r2SCAN+rVV10 predicts that the W(110)/w-AlN(0001)/W(110) capacitor in short circuit (8 cation planes thick, bcc W strained to fit the film, abrupt single-domain model, polarized from bottom to top, with one N vacancy in the layer of cation plane 6 from the bottom, one per 42 Å², neutral cell, planes counted from the interface that the polarization points away from) (remark: not checked against measurements) has a defect-induced band shift relative to the Fermi level in cation plane 1 of -0.10 eV, a defect-induced band shift relative to the Fermi level in cation plane 2 of -0.46 eV, a defect-induced band shift relative to the Fermi level in cation plane 3 of -0.82 eV, a defect-induced band shift relative to the Fermi level in cation plane 4 of -1.20 eV, a defect-induced band shift relative to the Fermi level in cation plane 5 of -1.56 eV and a defect-induced band shift relative to the Fermi level in cation plane 6 of -1.80 eV.
r2SCAN+rVV10 gives a ferroelectric Pca2_1 ZrO<sub>2</sub>(001) film sandwiched between O-terminated IrO<sub>2</sub>(100) electrodes under short-circuit conditions (8 cation planes thick, rutile IrO2 strained to fit the film, single domain, polarization counted from cubic fluorite, polarized from bottom to top, with one O moved from the film's outermost layer into the electrode at the top interface, one per 80 Å², neutral cell, planes counted from the interface that the polarization points away from) (remark: not checked against measurements; an electrode reconstructed; the film didn't stay uniform, so its phase and any polarization are only the starting ones) a defect-induced band shift relative to the Fermi level in cation plane 1 of -0.10 eV, a defect-induced band shift relative to the Fermi level in cation plane 2 of -0.16 eV, a defect-induced band shift relative to the Fermi level in cation plane 3 of -0.19 eV, a defect-induced band shift relative to the Fermi level in cation plane 4 of -0.20 eV, a defect-induced band shift relative to the Fermi level in cation plane 5 of -0.21 eV and a defect-induced band shift relative to the Fermi level in cation plane 6 of -0.18 eV.